Crystal & Space group & System & Theory & Remark & Result \\
\hline
HfZrTi$_{2}$Te$_{8}$ & P2$_{1}$/m, No. 11 & 2 + 2 superlattice & r²SCAN+D3(BJ) & - & V/N 29 Å³/atom \\
VPdIr4 & C2/m & - & r2SCAN meta-GGA & - & V/N 14 Å³/atom \\
Co$_{2}$Ir$_{2}$Rh & P4/n, No. 85 & 2 + 2 superlattice & r2SCAN meta-GGA & - & formation energy per atom 0.0 eV/atom \\
Ba6S5 & C2/m & - & r2SCAN meta-GGA & - & formation energy per atom -2.2 eV/atom \\
ZrTiIr$_{6}$ & R-3m, No. 166 & 2 + 2 superlattice & r2SCAN meta-GGA & - & V/N 15 Å³/atom \\
K6OSeS & P-3m1 & 2 + 2 superlattice & DFT (PBEsol) & - & bulk modulus B 21 GPa \\
Cr3Si-type Ti$_{3}$Pt & - & - & PET-OMat-S (machine-learned potential) & - & formation energy per atom -0.7 eV/atom \\
NaLiSc$_{2}$S$_{4}$ & P3m1, No. 156 & 3 + 3 superlattice & revM11 & - & 50th-percentile optical transition energy 12.73 eV \\
Pt$_{2}$Ag$_{5}$Au$_{5}$ & Pmma, No. 51 & 2 + 2 superlattice & DFT (PBEsol) & - & V/N 16 Å³/atom \\
Sc$_{2}$Ir$_{4}$SnGe & P4/nmm, No. 129 & 2 + 2 superlattice & r2SCAN meta-GGA & doubtful: the k-mesh, or the interpolation on it, may be too coarse & density of electronic states g(E) within roughly 0.4 eV on either side of the Fermi level 0.174 states/eV per atom \\
Nb2Fe & I4/mcm & - & MS-PBEl & - & theoretical energy band gap 0.0 eV \\
MoNi$_{3}$ & P4/mmm, No. 123 & - & r2SCAN meta-GGA & doubtful & spin polarization near E$_{F}$ -47.58 %; maximum local spin moment 0.708 Bohr magnetons \\